| formula | space group | case | theory | remark | result |
|---|---|---|---|---|---|
| Ag<sub>2</sub>CaLi<sub>2</sub>P<sub>2</sub>(10-11) slab | R-3m, #166 | d<sub>slab</sub> = 3.6 Å | HSE12 | doubtful: this k-mesh is coarse for a metal | ionization potential 3.29 eV |
| ScAsS(1 0 0) slab | P4/nmm, #129 | d<sub>slab</sub> = 10.9 Å | SCAN+rVV10 | doubtful: it includes the strain energy of another functional's geometry | surface energy 0.96 J/m² |
| Li2CdSiTe4 | I-42m | - | SCAN | - | volume 30.3 Å³ per atom |
| Hf2WIrO8 | Cmmm | neutral Hf vacancy, 24-atom cell | GAM | - | net spin moment of the cell 2 μB; largest spin moment on one atom 0.900 μB |
| Ga2AlNAs2 | Cm | (010) surface, 7.5 Å film | PBEsol | - | ionization potential 5.23 eV |
| wolframite-type NiMoO4 | P2/c | Ir substituting for Mo, 1 in 4 | SCAN+rVV10 | not the ground state | net spin moment of the cell 7 μB; largest spin moment on one atom 1.585 μB |
| MgBaS<sub>2</sub> | - | thin film exposing the (001) face, with a thickness of about 9 Å, orientation given in the ordered crystal's own axes | PBEsol | - | lattice constant a 4.173 Å; lattice constant b 5.016 Å; mean distance to the nearest neighbour 2.654 Å; height between the outermost atoms 6.632 Å |
| AlOCl | Pca2<sub>1</sub>, #29 | two-dimensional structure, 1-layer slab | HSE06+D3 | - | ionization potential 9.13 eV |
| Al<sub>2</sub>InSc<sub>3</sub>N<sub>6</sub> | P2/m, #10 | - | PBEsol | - | calculated widest gap near the Fermi level 0.781 eV; calculated gap between filled and empty levels 0.781 eV |
| ordered HfAs<sub>0.5</sub>P<sub>0.5</sub> | R3m, #160 | - | HSE06 | - | density of states within about 0.4 eV of the Fermi level 0.136 states/eV per atom |
| NbIr2Cu | I4/mmm | - | PBEsol | - | volume 14.2 Å³ per atom |
| ordered AlP<sub>0.4</sub>Sb<sub>0.6</sub> | I-4m2, #119 | O<sub>P</sub>, substituted fraction x = 1/10 | r²SCAN | - | lattice constant a 4.158 Å; lattice constant c 29.18 Å; mean distance from the doped site to its 4 nearest neighbours 2.299 Å; change in volume per atom -1.397 % |
| AlPt<sub>2</sub>Mg | P4/mmm, #123 | - | PBEsol | - | density of states within about 0.2 eV of the Fermi level 0.257 states/eV per atom; mean Fermi velocity 7.547 10⁵ m/s; shear modulus (Hill average) 68.12 GPa; Young's modulus (Hill average) 178.7 GPa; elastic constant C11 248.6 GPa; elastic constant C12 96.07 GPa |
| rock-salt ScP | Fm-3m | neutral Sc vacancy, 32-atom cell, P-rich | r²SCAN | - | defect formation energy 3.39 eV |
| IrV<sub>3</sub>Zr<sub>2</sub> | R-3m, #166 | - | PBEsol | - | elastic constant C33 303.6 GPa; elastic constant C44 78.11 GPa; Poisson's ratio (Hill average) 0.337; longitudinal speed of sound in a polycrystal 5.604 km/s; transverse speed of sound in a polycrystal 2.780 km/s; elastic Debye temperature 367.9 K |
| In<sub>7</sub>Pd<sub>2</sub>Sc | I4/mmm, #139 | C<sub>i</sub><sup>0</sup>, 30-atom supercell, referenced to the pure elements | SevenNet-l3i5 (machine-learned potential) | - | defect formation energy 1.39 eV |
| CdBeSi<sub>2</sub>As<sub>4</sub> | I-4, #82 | Al<sub>Cd</sub>, substituted fraction x = 1/4 | r2SCAN+D3(BJ)+SOC | - | calculated widest gap near the Fermi level 1.143 eV; calculated gap between filled and empty levels 0.000 eV |
| Ru<sub>5</sub>V<sub>4</sub>Zr | P4/mmm, #123 | Zr<sub>Ru</sub><sup>0</sup> (14-fold site), 40-atom supercell, referenced to the pure elements | PET-MAD-S 1.6 (machine-learned potential) | - | defect formation energy 0.83 eV |
| Sn<sub>3</sub>Pt<sub>12</sub>Cr | P4/mmm, #123 | - | PBEsol | - | density of states within about 0.4 eV of the Fermi level 0.658 states/eV per atom; spin polarisation near the Fermi level 40.87 %; largest spin moment on one atom 2.802 μB |
| CuPtMg<sub>4</sub>(1 0 0) slab | I422, #97 | d<sub>slab</sub> = 9.6 Å | HSE06 | - | density of states within about 0.2 eV of the Fermi level 0.348 states/eV per atom |
| barite-type KBF<sub>4</sub>(0 1 0) slab | - | d<sub>slab</sub> = 8.2 Å | HSE06 | - | surface energy 0.18 J/m² |
| V<sub>2</sub>Se | P4/nmm, #129 | - | HSE06+D3(BJ) | - | density of states within about 0.2 eV of the Fermi level 0.541 states/eV per atom |
| CuZn<sub>3</sub>MnZr | R3m, #160 | - | LDA | - | bulk modulus 148 GPa |
| TiAl5 | Cmmm | (100) surface, 7.9 Å film | PBEsol | - | density of states within about 0.2 eV of the Fermi level 0.684 states/eV per atom |
| V<sub>2</sub>CGe(11-20) slab | R3m, #160 | d<sub>slab</sub> = 8.8 Å | HSE06 | - | density of states within about 0.2 eV of the Fermi level 0.409 states/eV per atom |
| Cu<sub>4</sub>NiPt<sub>4</sub>(0 0 1) slab | I4/mmm, #139 | d<sub>slab</sub> = 7.3 Å | PET-OMat-S (machine-learned potential) | - | surface energy 1.80 J/m² |
| Ni7Si | Fm-3m | neutral C interstitial, 32-atom cell, Ni-rich | r2SCAN+rVV10 | - | defect formation energy 1.87 eV |
| GaRh<sub>2</sub>CaGe | I4mm, #107 | V<sub>Ca</sub><sup>0</sup>, 25-atom host supercell | r2SCAN+rVV10 | - | density of states within about 0.4 eV of the Fermi level 0.397 states/eV per atom |
| Cu<sub>5</sub>YLa<sub>4</sub> | P4/mmm, #123 | - | HSEsol | - | density of states within about 0.2 eV of the Fermi level 0.658 states/eV per atom |
| ZnMg<sub>2</sub>Ba<sub>3</sub> | P4/mmm, #123 | - | r²SCAN | - | energy of formation -0.08 eV per atom |
| Ti<sub>2</sub>Sr<sub>2</sub>As<sub>2</sub>OF<sub>2</sub>(1 0 0) slab | I4/mmm, #139 | d<sub>slab</sub> = 4.0 Å | PBEsol+DMFT | - | largest lasting moment of a d shell in the paramagnet 0.699 μB; largest instantaneous moment of a d shell 1.583 μB; mass enhancement of the quasiparticles 1.712 |
| VCa<sub>3</sub>N<sub>3</sub> | Cmcm, #63 | Pb<sub>V</sub>, substituted fraction x = 1/4 | PBEsol+DMFT | - | largest lasting moment of a d shell in the paramagnet 0.424 μB; largest instantaneous moment of a d shell 1.630 μB |